Computed values

| crystal | symmetry | method | result |
|---|---|---|---|
| L12 Fe₃Ga | - | r2SCAN meta-GGA | density 8.16 g cm⁻³; formation energy with respect to competing phases -26 meV per atom; E_coh 4.33 eV atom⁻¹; DOS at the Fermi level 0.39 per eV per atom |
| Al2 Mg1 Te4 | R3̄m | rev-vdW-DF2 | density 4.47 g cm⁻³; formation energy with respect to competing phases 33 meV per atom |
| Ca1 Na2 O12 V4 | P4/nbm | r2SCAN+U | density 3.02 g cm⁻³; formation energy with respect to competing phases -10 meV per atom |
| YCCl | C2/m | r2SCAN+rVV10 | density 3.82 g cm⁻³; formation energy with respect to competing phases 17 meV per atom; E_coh 6.00 eV atom⁻¹; DOS at the Fermi level 0.24 per eV per atom |
| Cu1 Rh1 Zr1 | Cmcm | r2SCAN meta-GGA | density 8.86 g cm⁻³; formation energy with respect to competing phases 9 meV per atom; E_coh 5.58 eV atom⁻¹; DOS at the Fermi level 0.64 per eV per atom |
| As3 Sb1 Te6 | P2₁/m | r2SCAN+rVV10 | density 6.06 g cm⁻³; formation energy with respect to competing phases 13 meV per atom; E_coh 2.72 eV atom⁻¹ |
| Bi2 In5 Te1 | Cm | r2SCAN+rVV10 | density 7.99 g cm⁻³; formation energy with respect to competing phases 46 meV per atom; E_coh 2.67 eV atom⁻¹; DOS at the Fermi level 0.43 per eV per atom |
| Be1 Hg3 Se4 | I4̄2m | r2SCAN+rVV10 | density 7.59 g cm⁻³; formation energy with respect to competing phases 38 meV per atom; E_coh 2.50 eV atom⁻¹ |
| Ag1 Na3 Se2 | Ibam | r2SCAN meta-GGA | density 3.78 g cm⁻³; formation energy with respect to competing phases 43 meV per atom; E_coh 2.82 eV atom⁻¹ |
| Ca3 Co2 O6 | R3̄c | r2SCAN meta-GGA | density 4.54 g cm⁻³; formation energy with respect to competing phases 37 meV per atom; E_coh 5.35 eV atom⁻¹ |
| Pb5Sb3O12F | P63/m | r2SCAN meta-GGA | density 7.33 g cm⁻³; formation energy with respect to competing phases 173 meV per atom; E_coh 4.08 eV atom⁻¹ |
| Cu3Pb | Pmmn | r2SCAN meta-GGA | density 10.61 g cm⁻³; formation energy with respect to competing phases 181 meV per atom; E_coh 3.44 eV atom⁻¹; DOS at the Fermi level 0.27 per eV per atom |